At the LAK level, Sn₃S₄Se₂ [P3m1, trigonal] (ε_biax = +2.4% in the (0001) plane) (remark: doubtful: it includes the strain energy of another functional's geometry) shows a strain energy Es of 1.046 meV per atom. According to PET-OMAD-S (machine-learned potential), caesium cadmium bromide [P6₃/mmc, hexagonal] (+0.5% [0001] uniaxial strain) has a strain energy Es of 0.068 meV per atom and a uniaxial normal stress (compression negative) of 0.136 GPa. According to PBEsol, a sheet of CrBr3 has a conduction band minimum below the vacuum level of 4.61 eV. According to PBEsol, Ti₃MoSi₄ [Pmmm, orthorhombic] has a density of states N(E) averaged over approximately EF ± 0.2 eV of 0.606 states/eV per atom. At the r2SCAN level, In₃PAs₂ [C222, orthorhombic] shows a reciprocal of the direction-averaged inverse hole effective mass of 0.072 m_0 and a relative energy vs. C2221 ordering of 1.153 meV per atom. According to PBE, WNbS₂Te₂ [P3m1, trigonal] (at the lattice parameters of WVS₂Te₂) has a total density of states (TDOS) at EF of 0.936 states/eV per atom. At the r2SCAN level, PtCu₆ [R-3m, rhombohedral] (external pressure of 5 GPa) shows a unit cell dimension a of 2.595 Å, a lattice parameter c of 43.04 Å, a ρ_calc of 11.44 g/cm3, an average nearest-neighbor distance of 2.503 Å, a smallest first-neighbour distance of copper of 2.486 Å and a maximum distance from Cu to its first-shell neighbors of 2.661 Å. At the PBE level, SrGeS3 [R32] shows a ρ_calc of 3.493 g/cm3, an average nearest-neighbor distance of 2.559 Å, a unit cell dimension a of 7.029 Å, a lattice parameter c of 17.09 Å and an avg. NN distance at the S site (2 neighbors) of 2.509 Å. At the PBEsol level, nickeline (NiAs) [P63/mmc] (+1% biaxial strain in the (10-10) plane) (remark: without LO-TO splitting) shows a top zone-centre optical mode of 284 1/cm. According to PBE, PZO [Amm2, orthorhombic] has a formation energy from the elements of -2.48 eV atom⁻¹. According to PBE+D3(BJ), RbPbI2Br [Pmmm] (at 2 GPa) has an electron effective mass m* of 0.31 m_0. According to HSE06@PBE, a sheet of SnPtS4 has a calculated energy gap of 2.11 eV. At the PET-OMAD-S (machine-learned potential) level, Au2Pb [Fd-3m] (+0.8% biaxial strain in the (001) plane) shows a strain energy Es of 0.197 meV per atom and an average of the two in-plane principal stresses (tension taken as positive) of 0.229 GPa. According to SevenNet-0 (machine-learned potential), MoCu₂Al [F-43m, cubic] has a formation energy from the elements of 0.03 eV atom⁻¹. According to MACE-MPA-0 (machine-learned potential), Li₅HfNAs₂ [P4/mmm, tetragonal] has a compression modulus of 74 GPa. At the SevenNet-l3i5 (machine-learned potential) level, RuFeS₄ [P2/m, monoclinic] (ε_biax = +1% in the (010) plane) shows a volume of 14.6 Å3/atom. According to LAK, CdMnSe₂ [Cm, monoclinic] (ε_biax = +1.6% in the (010) plane) has an electron effective mass m* of 0.22 m_0. At the PBE level, GaMn [P4/mmm, tetragonal] (at the lattice parameters of NiMn) shows a density of states N(E) averaged over approximately EF ± 0.4 eV of 1.163 states/eV per atom and a largest on-site spin moment of 1.069 μ_B. At the PBEsol level, GeHfO₄ [Cmmm, orthorhombic] shows a formation energy from the elements of -2.65 eV atom⁻¹. According to vdW-DF-cx, Zn₂SbBr [P3m1, trigonal] (+3% [1-100] uniaxial strain) has a density of states N(E) averaged over approximately EF ± 0.2 eV of 0.119 states/eV per atom. According to MACE-MPA-0 (machine-learned potential), Mn2STe [P3m1] has a formation energy from the elements of -0.28 eV atom⁻¹. According to PBEsol, C14 ZrMn2 [P63/mmc] has a volume of 13.8 Å3/atom. According to PBE, Al3As2Sb [I-4m2] (remark: doubtful) has an orientationally averaged electronic relative permittivity εr,∞ of 10.56 and a n_avg (long-wavelength limit, mean over directions) of 3.250. According to r2SCAN+D4, MgLa₂O₄ [I4/mmm, tetragonal] ([110]–[001] shear strain: +1.5%) (remark: doubtful) has a reciprocal of the direction-averaged inverse hole effective mass of 1.742 m_0. At the vdW-DF-cx level, RuNiGeSi [Pmn21] (remark: doubtful: it includes the strain energy of another functional's geometry) shows a formation energy from the elements of -0.39 eV atom⁻¹. At the HSE06@PBE level, K2TaNbO6 [Pm] shows a calculated energy gap of 3.78 eV. Measurements on KTa0.5Nb0.5O3 (alloy) find a band gap of 3.6 eV. At the PET-OMat-S (machine-learned potential) level, Ba2FeTaO6 [P4/mmm] (remark: not the ground state) shows a volume of 13.9 Å3/atom. At the PBEsol level, MnCoNi₂ [Pmmm, orthorhombic] shows a density of states N(E) averaged over approximately EF ± 0.4 eV of 1.280 states/eV per atom and a largest on-site spin moment of 2.844 μ_B. At the r2SCAN level, Na4SbCoO5 [Cmcm] shows a largest on-site spin moment of 2.700 μ_B. At the PBE level, lithium metal [Fm-3m, cubic] (ε_biax = +2% in the (111) plane) shows a density of states N(E) averaged over approximately EF ± 0.2 eV of 0.483 states/eV per atom, an average Fermi velocity of 8.383 10⁵ m/s, a strain energy Es of 1.952 meV per atom and an average of the two in-plane principal stresses (tension taken as positive) of 0.646 GPa. According to PBE, SnSi₃C₂Ge₂ [Pmm2, orthorhombic] has a volume of 17.2 Å3/atom. At the r2SCAN level, Ga₃AlN₄ [Pm, monoclinic] shows an electron effective mass m* of 0.22 m_0.